Calculated properties

We ran r2SCAN shifted to the HSE06 gap on CaLaO(BO3) in Pnma and found that its energy at which direct absorption first reaches 1 per micrometre is 6.05 eV, its computed excess of the optical onset over the energy gap is 0.56 eV, its energy at which direct absorption first reaches 10 per micrometre is 6.84 eV, its direct optical absorption coefficient α at λ = 589 nm is 0.00 per μm and its η_max of an ideal 0.5 μm thick solar cell (direct transitions only) is 0.0 %.
When MgS in R3m, rhombohedral is calculated with r2SCAN shifted to the HSE06 gap, the energy at which direct absorption first reaches 1 per micrometre is 4.58 eV, the computed excess of the optical onset over the energy gap is 0.06 eV, the energy at which direct absorption first reaches 10 per micrometre is 5.54 eV, the direct optical absorption coefficient α at λ = 589 nm is 0.00 per μm and the η_max of an ideal 0.5 μm thick solar cell (direct transitions only) is 0.0 %.